Computed values

B₂BaFeO₆ in P1̄; r²SCAN+U; Ba-projected mean phonon frequency: 90 1/cm; Fe-projected mean phonon frequency: 273 1/cm; B-projected mean phonon frequency: 851 1/cm; O-projected mean phonon frequency: 461 1/cm
Nb2Co2GaSb in I-42d; DFT (r2SCAN); Nb-projected mean phonon frequency: 195 1/cm; Co-projected mean phonon frequency: 239 1/cm; Ga-projected mean phonon frequency: 184 1/cm; Sb-projected mean phonon frequency: 172 1/cm
Au₃Dy₃Sb₄ in I4̄3d; DFT (r2SCAN); Dy-projected mean phonon frequency: 89 1/cm; Au-projected mean phonon frequency: 89 1/cm; Sb-projected mean phonon frequency: 122 1/cm
BiIrO₆Sc in P3̄1c; DFT (r2SCAN); Bi-projected mean phonon frequency: 83 1/cm; Sc-projected mean phonon frequency: 259 1/cm; Ir-projected mean phonon frequency: 192 1/cm; O-projected mean phonon frequency: 411 1/cm